DFT results

bare (100) face of TiN, reaction MoCl5 → MoCl4* + Cl* at a full inhibitor layer of 1,2,4-triazole (bound by triazole → C2H2N3* + ½ H2; 5.6 per nm²), 1.78 nm² supercell by r2SCAN+rVV10 (remark: its electronic state is in doubt) → transition-state Bader charge of the reacting Ti atom 1.99 e, transition-state Bader charge of the reacting Mo atom 1.98 e, transition-state Bader charge of the reacting Cl atom -0.68 e